Computed values

trigonal Sc₂CF₂ in P3̄m1, Fe_Sc, growth conditions giving the lowest defect formation energy | r²SCAN+rVV10 with HSE06 band edges (remark: further charges may be stable) | formation energy at the VBM for charge state +3 2.12 eV | formation energy at the VBM for charge state +2 1.57 eV | formation energy at the VBM for charge state +1 1.91 eV | formation energy at the VBM for charge state 0 2.43 eV | formation energy at the VBM for charge state -1 3.55 eV
Cu2HgSiSe2S2 in Fmm2, V on Cu's site, in the growth that favours it most | r²SCAN with HSE06 band edges (remark: further charges may be stable) | formation energy at the VBM for charge state +2 0.48 eV | formation energy at the VBM for charge state +1 1.09 eV
ferroelectric LN in R3c, Tiᵢ, growth conditions giving the lowest defect formation energy | r²SCAN with HSE06 band edges | formation energy at the VBM for charge state +4 -14.01 eV | formation energy at the VBM for charge state +2 -6.06 eV
antiperovskite BiCa₃N, O_N, growth conditions giving the lowest defect formation energy | r²SCAN with HSE06 band edges | formation energy at the VBM for charge state +1 -1.05 eV | formation energy at the VBM for charge state 0 -0.01 eV
monoclinic ordered Cd₀.₅Zn₀.₅Te in Cm, Zn_Cd, 2a site (0, 0, 0), most favorable growth conditions for the defect | r²SCAN+rVV10 with HSE06 band edges | formation energy at the VBM for charge state 0 0.03 eV
monoclinic digallium tritelluride (Ga₂Te₃) in Cc, Sb_Te, 4a site (0.17, 0.08, 0.39), most favorable growth conditions for the defect | r²SCAN+rVV10 with HSE06 band edges | formation energy at the VBM for charge state 0 1.14 eV | formation energy at the VBM for charge state -1 1.17 eV
tetragonal ordered Hg₀.₇₅Cd₀.₂₅S in I4̄2m, Cd_Hg, 4d (0, 0.5, 0.25), growth limit minimizing the defect's ΔHf | r²SCAN+rVV10 with HSE06 band edges | formation energy at the VBM for charge state +2 0.37 eV | formation energy at the VBM for charge state 0 -0.07 eV
alpha-aluminum oxide in R3̄c, Liᵢ, growth conditions giving the lowest defect formation energy | r²SCAN with HSE06 band edges | formation energy at the VBM for charge state +1 -2.80 eV | formation energy at the VBM for charge state 0 5.24 eV